DFT results

[harmonic transition-state theory on optB88-vdW//rev-vdW-DF2] reaction MoCp2* + H* → Mo(Cp)* + CpH* on Mo(110) (remark: the same calculation in rev-vdW-DF2 missed its lab check on barriers; the saddle is only one stage's, and another may be higher; DFT didn't follow the whole path): log10 of the forward rate constant in s⁻¹ at 200 °C, per site at unit coverages = -4.9, log10 of the forward rate constant in s⁻¹ at 300 °C, per site at unit coverages = -1.8, log10 of the forward rate constant in s⁻¹ at 400 °C, per site at unit coverages = 0.4, base-10 logarithm of the per-site reverse rate constant in s⁻¹ at 300 °C and unit coverages = 4.5
[harmonic transition-state theory on RPBE//rev-vdW-DF2] reaction Rh(acac)(cod)* → Rh(CH3C(O)CHC(CH2)O)(cod)* + H* on Rh(111) precovered with 5.7 NH per nm², 1.57 nm² cell, acac: acetylacetonate, cod: 1,5-cyclooctadiene (remark: may be too fast, as any rise to the separated fragments isn't counted; the reactant is unbound in this method, so this means little): lg(k_fwd/s⁻¹) at 200 °C = -21.4, lg(k_fwd/s⁻¹) at 300 °C = -15.8, lg(k_fwd/s⁻¹) at 400 °C = -11.8
[harmonic transition-state theory on RPBE//rev-vdW-DF2] reaction Ru(C6H6)(tmm)* + O* → Ru(C6H6)* + CH2C(CH2)CH2O* on Ru(0001), tmm: trimethylenemethane (remark: only an estimate, as no saddle converged): log10 of the forward rate constant in s⁻¹ at 200 °C, per site at unit coverages = 8.3, log10 of the forward rate constant in s⁻¹ at 300 °C, per site at unit coverages = 8.9, log10 of the forward rate constant in s⁻¹ at 400 °C, per site at unit coverages = 9.4, base-10 logarithm of the per-site reverse rate constant in s⁻¹ at 300 °C and unit coverages = -1.7
[harmonic transition-state theory on r2SCAN+rVV10//rev-vdW-DF2] the reaction cyclo[CH2CH2CH2CH2CHCH]* → cyclo[CH2CH2CH2CHCHCH]* + H* on Ir(111) (remark: the same calculation in rev-vdW-DF2 missed its lab check on barriers): lg(k_fwd/s⁻¹) at 200 °C = 10.8, lg(k_fwd/s⁻¹) at 300 °C = 11.3, lg(k_fwd/s⁻¹) at 400 °C = 11.6, base-10 logarithm of the per-site reverse rate constant in s⁻¹ at 300 °C and unit coverages = 4.1, log10 of the reaction probability per gas-surface collision at 300 °C = 0.0
[harmonic transition-state theory on RPBE//rev-vdW-DF2] the reaction CH2NH2* → CHNH2* + H* on Al-terminated γ-TiAl(110): lg(k_fwd/s⁻¹) at 200 °C = 1.5, lg(k_fwd/s⁻¹) at 300 °C = 3.5, lg(k_fwd/s⁻¹) at 400 °C = 4.9, base-10 logarithm of the per-site reverse rate constant in s⁻¹ at 300 °C and unit coverages = 4.7
[harmonic transition-state theory on optB88-vdW//rev-vdW-DF2] CH3CH(CH2)CH3* → CH3C(CH2)CH3* + H* on Al/Ni-terminated NiAl(110) (remark: the same calculation in rev-vdW-DF2 missed its lab check on barriers): lg(k_fwd/s⁻¹) at 200 °C = 7.2, lg(k_fwd/s⁻¹) at 300 °C = 8.2, lg(k_fwd/s⁻¹) at 400 °C = 8.9, base-10 logarithm of the per-site reverse rate constant in s⁻¹ at 300 °C and unit coverages = 5.4